First-principles data

Ba2F7HMo2O5 (space group P1), gap: G0W0 by the Bethe-Salpeter equation (on r²SCAN's bands) => binding energy of the lowest singlet exciton by the Bethe-Salpeter equation 3.021 eV, separation of the lowest singlet from the first that isn't dark 943 meV, height of the lowest singlet exciton above the lowest triplet 267.5 meV
CdMg6Ni3Sb3Te6Zn2 (space group P3m1) by r²SCAN+rVV10 => net magnetic moment 0.00 μB/atom
mercury cadmium telluride (HgCd5Te6) (space group P31m), (10-10) face by r²SCAN+rVV10 => surface energy 0.31 J/m2
C28CuHf32S8 (space group P3m1) by r2SCAN meta-GGA => net magnetic moment 0.00 μB/atom
lanthanum silicide (La5Si4) (space group P4_12_12) by r²SCAN, for its lowest face => surface energy 0.91 J/m², work function 2.72 eV
Al5Au16Be10Cd2Ir10Pt2 (space group I4/m) by r2SCAN meta-GGA => volume 14.1 Å³/atom
intermetallic Y3PdAg (space group R3) by r2SCAN meta-GGA => formation energy -0.46 eV/atom
scandium zinc carbide (Sc3ZnC) (space group Pm-3m) by r2SCAN meta-GGA => volume 18.1 Å³/atom
manganese chromium molybdenum oxide (Mn2CrMo2O12) (space group Pbcn), (100) face by r2SCAN meta-GGA => surface energy 0.25 J/m2
LiAlGe2N4 (space group I-42m) by r2SCAN meta-GGA => density 4.60 g/cm³, energy above competing phases 41 meV/atom, cohesive energy 4.73 eV/atom
intermetallic LiSn3 (space group R-3m) by r2SCAN meta-GGA => formation energy -0.12 eV/atom
barium calcium mercury bromide (Ba7Ca16HgBr48) (space group P-31m) by r²SCAN0 => net magnetic moment 0.00 μB/atom
hafnium titanium carbide (Hf5TiC6) (space group P4/mmm), (001) face by RPBE => adsorption energy of N by RPBE 0.15 eV
KCu5Si3 (space group Cmcm), (131) surface by r2SCAN meta-GGA (remark: perhaps lowered by a distortion) => surface energy 0.96 J/m2
intermetallic Mg5IrPt5Zn (space group Imm2), (132) face by r2SCAN meta-GGA => adsorption energy of whole H2O in r2SCAN -0.74 eV
SrHf20S12 (space group P2/m) by DFT (PBEsol) => net magnetic moment 0.00 μB/atom
michenerite (BiPdTe) by r2SCAN meta-GGA => formation energy -0.35 eV/atom
Ta26C27 (space group Fm-3m) by r2SCAN meta-GGA => net magnetic moment 0.00 μB/atom
Hf3Si3SbAs2 (space group C2/m), (001) surface, slab: large by RPBE => adsorption energy of H by RPBE -0.13 eV
Rb3Nd3SeS5 (space group P63), (0001) surface, another cut by r2SCAN meta-GGA (remark: may be polar) => surface energy 1.01 J/m2
BaHfN2 (space group P4/nmm) by r2SCAN meta-GGA => net magnetic moment 0.00 μB/atom
CsTbMnS3 (space group Cmcm) by r²SCAN+rVV10 (remark: 4f moments left out) => net magnetic moment 0.00 μB/atom
strontium iron titanium oxide (Sr3Fe2TiO8) (space group P4/mmm), (110) face by r²SCAN+U => surface energy 1.24 J/m2
titanium ruthenium antimonide (Ti2Ru3Sb) (space group P-3m1) by r2SCAN meta-GGA => largest atomic moment 0.33 μB, magnetisation 0.10 T, size of the spin polarisation at Fermi level 61 %, lead of parallel spins over the best other order 5 meV per magnetic atom
θ-Al2O3 (space group C2/m) by r2SCAN meta-GGA => density 3.62 g/cm³, cohesive energy 6.43 eV/atom; vs lab value: density = 3600 kg/m³ (θ, approximate value); Al2O3 (phase not stated): cohesive energy = 6.386 eV per atom (heats of formation)
mercury zinc beryllium selenide (Hg4Zn3BeSe8) (space group C2) by r²SCAN+rVV10 => bulk modulus 61 GPa
AsCaMg2P (space group Pnma) by r2SCAN meta-GGA => density 2.83 g/cm³, energy above competing phases 150 meV/atom, cohesive energy 3.35 eV/atom
aluminum chromium tungsten oxide (Al2Cr2WO12) (space group P-1) by r2SCAN meta-GGA => calculated band gap 2.67 eV
thorium titanium nitride (Th4TiN5) (space group Pmmn), oxygen dissolved at low concentration by r2SCAN meta-GGA => heat of solution of O on N's site -5.38 eV, heat of solution of O on N's site at saturation 0.64 eV, change of volume by one atom of O on N's site -2.0 Å³
tantalum iridium arsenide (TaIrAs) (space group Pnma), (100) face by r2SCAN meta-GGA => surface energy 0.90 J/m2
zinc gallium aluminum oxide (Zn4Ga3Al5O16) (space group P1), interstitial Au by a hydrogen-like model (on r²SCAN's band mass) (remark: a hydrogen-like estimate) => defect's donor level, below the conduction-band bottom 0.05 eV
Ta6NbVP8 (space group Cmm2), (001) surface by r2SCAN meta-GGA => surface energy 2.26 J/m2